| formula | system | method | remark | result |
|---|---|---|---|---|
| low-density amorphous structure of InGaZnO₄ at 5.24 grams per cubic centimetre | Zn atom (neighbours O at 1.85, 1.85 and 2.06 Å; nearest metal Zn at 3.15 Å; 3.97 Å from the defect) at interstitial H (charge +1; as a hydroxyl; nearest metals Zn at 2.7 Å, Zn at 2.7 Å, Zn at 2.7 Å, Zn at 3.5 Å and In at 3.8 Å) | HSE06 on r2SCAN geometries | such values missed their lab check; a learned potential made the glass | ⁶⁷Zn quadrupolar coupling constant C_Q 49.0 MHz; electric field gradient asymmetry parameter 0.84 |
| O on the N site at the (112̄1) twin boundary in WC-type TaN | one solute atom per 0.66 nm² | PBEsol | not checked against measurements | ΔW_sep per solute atom (Rice-Wang), solute at the most stable site of either fracture surface, negative for embrittlement -1.68 eV |